Simulation summary

Ga₂InN₂As (Imm2) by r2SCAN+D4 (remark: doubtful: it includes the strain energy of another functional's geometry) => formation energy from the elements -0.2 eV atom⁻¹